DFT results

Compound  Space group  System  Method  Remark  Result
nickeline (nickel arsenide)  P63/mmc  (11-20)-oriented surface, 3.6 Å thick  DFT-LDA  -  density of electronic states g(E) within roughly 0.4 eV on either side of the Fermi level 0.519 states/eV per atom
Hf2 O9 Pb3 Ti1  P3m1  -  GGA-PBE  doubtful: it includes the strain energy of another functional's geometry  ΔH_f -2.40 eV per atom
α-quartz germanium dioxide  -  (0001)-oriented surface, 5.7 Å thick  HSE06@PBE  -  ionization potential 9.52 eV
Al2 As1 Bi1  P3m1  (11-20)-oriented surface, 10.7 Å thick  LAK  -  electron affinity (EA) 3.56 eV
ZrGe  Fm-3m  -  GGA-PBEsol  -  ΔH_f -0.81 eV per atom
InGaAlP3  P3m1  neutral In vacancy, 24-atom cell, from the pure elements  PET-OMat-S (machine-learned potential)  -  formation energy E_f 3.82 eV
Janus PtSSe  -  -  PBE+D3(BJ)  -  mean atomic volume 18.3 Å3/atom
α2-Au3Zn  -  -  GGA-PBE  -  density of electronic states g(E) within roughly 0.4 eV on either side of the Fermi level 0.229 states/eV per atom